First-principles data

| crystal | system | theory | remark | ΔG of the reactant complex vs. separated reactants (25 °C) [kJ mol⁻¹] | ΔG(separated reactants → TS) at 25 °C for Si–H rupture accompanied by Si–F formation and H transfer [kJ mol⁻¹] | relative free energy of the product complex (PC) at 25 °C, with the sum of the isolated reactants set to zero [kJ mol⁻¹] |
|---|---|---|---|---|---|---|
| aqueous cleavage of the Si-H bond of Si(BH3⁻)(SiH3)(OH)-H (a cluster model of silicon with boron) by HF2⁻ | direct mechanism with no adduct intermediate, 3 additional explicit waters, etchant concentration 1 mol/L | ωB97M-V/SMD//B3LYP-D4 | this method missed its lab check; continuum solvation is poor at so high a charge | 25.3 | 95.9 | -65.1 |